Computed values

compound & space group & case & theory & remark & result & experiment \\
\hline
MgCdPd3Si & R3m & +1.6% uniaxial strain along [1-100], other dimensions held & HSE06 & - & calculated band gap 0.0 eV & - \\
WRuAg2 & I-4m2 & - & PBEsol & - & density of states within about 0.2 eV of the Fermi level 0.580 states/eV per atom; mean Fermi velocity 3.055 10⁵ m/s & - \\
HgSn3Te3Se & Amm2 & - & PBEsol & - & density of states within about 0.2 eV of the Fermi level 0.139 states/eV per atom; shear modulus (Hill average) 17.23 GPa; Young's modulus (Hill average) 43.88 GPa; Poisson's ratio (Hill average) 0.274; longitudinal speed of sound in a polycrystal 2.778 km/s; transverse speed of sound in a polycrystal 1.551 km/s & - \\
zinc-blende CdS & F-43m & +0.8% uniaxial strain along [111] & DD-r²SCANH & - & calculated smallest direct gap 2.594 eV & unstrained CdS (sphalerite, F-43m): band gap = 2.4 eV \\
Rb6OTe2 & Fm-3m & on the lattice of Cs6OTe2 & PBEsol & - & birefringence (extraordinary less ordinary index) 0.000 & - \\
Gd3ZrO & P-4m2 & - & r2SCAN & - & calculated band gap 0.0 eV & - \\
LiSr2NSe & P4/mmm & - & PBEsol & - & formation energy -1.2 eV per atom & - \\
Ba2IrZnN & P4/mmm & - & rev-vdW-DF2 & - & calculated band gap 0.0 eV & - \\
Ni2CuAl3 & P2/m & - & HSE06 & - & calculated band gap 0.0 eV & - \\
Cs2RbRhF6 & R-3 & - & SCAN+rVV10 & doubtful & volume 19 Å³ per atom & - \\
Y4AsBiSb2 & Cmmm & - & WC & - & density of states within about 0.2 eV of the Fermi level 0.153 states/eV per atom & - \\
NbW2Mo5 & I4/mmm & - & PET-OMAD-S (machine-learned potential) & - & shear modulus (Hill average) 95.46 GPa; Young's modulus (Hill average) 254.7 GPa; elastic constant C11 419.1 GPa; elastic constant C12 174.2 GPa; elastic constant C13 174.6 GPa; elastic constant C33 420.4 GPa & - \\